First-principles data

Within r2SCAN, L21 SnNi2Sc is found to have a wavelength (dip in reflectance) of 500 nm and a reflectance (dip in reflectance) of 35 %.
KBC4N4 (space group I4_1/a) was studied in r2SCAN, where its nearest neighbours (C–N) equals 1.15 Å, its nearest neighbours (B–C) equals 1.58 Å and its nearest neighbours (K–N) equals 2.91 Å.
Within HSE06, Cu3NbP4O16 (space group Pm) is found to have a sizes of the largest moments within atomic spheres (Cu) of 0.75 μB.
Within r2SCAN, Ga2Ni4Sr3 (space group C2/m) (remark: metallic, and in good metals electrons carry most of the heat) is found to have a bulk over shear modulus of 2.08, a longitudinal sound speed of 3.79 km/s, a transverse sound speed of 2.05 km/s, a mean sound speed of 2.29 km/s, a Debye temperature of 248 K and a minimum lattice thermal conductivity of 0.58 W/(m K).
EuBaCl2F2 (space group P4mm) was studied in r2SCAN, where its nearest neighbours (Eu–F) equals 2.53 Å, its nearest neighbours (Ba–F) equals 2.63 Å and its nearest neighbours (Eu–Cl) equals 3.07 Å.
Dy3Ir4Ge13 (space group Pm-3n) was studied in r2SCAN, where its electrons per atom (filled shells, Dy 5d) equals 2.2, its band centre from the Fermi level (filled shells, Dy 5d) equals -3.71 eV, its electrons per atom (filled shells, Ir 5d) equals 8.0, its band centre from the Fermi level (filled shells, Ir 5d) equals -3.75 eV, its electrons per atom (filled shells, Ge 4s) equals 1.5 and its band centre from the Fermi level (filled shells, Ge 4s) equals -8.72 eV.
Pt2Rh5Cr (space group I4/mmm) was studied in r2SCAN, where its shear modulus equals 139 GPa, its Young's modulus equals 352 GPa, its Poisson ratio equals 0.27, its density equals 14.2 g/cm³, its hydrostatic bulk modulus equals 253 GPa and its universal anisotropy index equals 0.34.
Within r²SCAN+rVV10, Ti2CsOTe2 (space group P4/mmm) is found to have a formation energy of -1.72 eV/atom.
Within r2SCAN, AlPd3La2 (space group P6_3/mmc) is found to have a width of hyperbolic range of 0.00 eV and a mean interband ε2 from 800 to 2500 nm of 46.
Within r2SCAN, KZn4P3O12 (space group Pccn) is found to have an electron density of states mass of 0.50 m_e, an effective density of conduction states at 300 K of 8.8e+18 per cm³, a distance to the next conduction band of 0.65 eV, a hole mass of 8.8 m_e, a hole density of states mass of 12 m_e and an effective density of valence states at 300 K of 1e+21 per cm³.
Au6Ca2Sr (space group Immm) was studied in r2SCAN, where its unscreened plasma energy of free electrons equals 4.37 eV, its least unscreened plasma energy over polarisations equals 3.94 eV, its lowest plasmon equals 8.93 eV, its plasmonic quality −ε1/ε2 at 633 nm equals 0.07, its sunlight absorbed by an opaque piece equals 46 % and its daylight through a 10 nm film equals 34 %.
K3La2BiS6 (space group C2/m) was studied in r²SCAN+rVV10 shifted to the HSE06 gap, where its onset of direct absorption at 1 per μm equals 3.79 eV, its calculated onset above band gap equals 0.18 eV, its onset of direct absorption at 10 per μm equals 3.96 eV, its direct absorption at 589 nm equals 0.00 per μm and its efficiency of an ideal solar cell 0.5 μm thick by direct absorption equals 0.3 %.